{"compound": "Sc₄MgIr₂Cu", "space_group": "No. 166", "method": "r2SCAN", "ratio of absorption cross-section to particle volume for a small sphere suspended in water at wavelengths of 400 to 700 nm [μm²/μm³]": 16, "ratio of absorption cross-section to particle volume for a small sphere suspended in water at wavelengths of 700 to 1350 nm [μm²/μm³]": 8.8}